Computed values

the Bethe-Salpeter equation for an X-ray absorption spectrum (on r2SCAN's bands) predicts that FH3N [R-3m] has a BSE absorption cross-section at the first N K-edge peak of 5.553 Mb.